Calculated properties

Formula  Symmetry  Case  Theory  Result  observed
LaCu(CO3)2  P21  no spin  r²SCAN+rVV10  calculated Eg (direct) 2.80 eV  -
BeB4O8H2  P2_1  -  hybrid DFT (HSE06)  calculated Eg (direct) 9.20 eV  -
TiCaO3  R-3  -  B3LYP  calculated Eg (direct) 5.66 eV; crystal density 3.65 g/cm³  TiCaO3 (orthorhombic perovskite, Pnma): smallest direct gap = 3.5 eV (Gamma-Gamma, approximate); TiCaO3 (perovskite, Pnma): density = 4 g/cm³ (specific gravity)
Bi2SiO5  Cmc2_1  -  hybrid DFT (HSE06)  calculated Eg (direct) 4.02 eV  -